[MACE-MPA-0 (machine-learned potential)] Hf5CN4 (I4/m, no. 87) (remark: without LO-TO splitting): highest optical phonon frequency at Γ = 545 cm-1